With r2SCAN meta-GGA, we obtain for In3 Ir1 Sr1 in Imma an imaginary part of the interband dielectric function at 3 eV of 15 and an imaginary part of the interband dielectric function at 5 eV of 4.8.
Calculations on Ir1 Ru1 Si2 Y1 in I-4m2 with r2SCAN meta-GGA yield an imaginary part of the interband dielectric function at 3 eV of 9.4 and an imaginary part of the interband dielectric function at 5 eV of 9.1.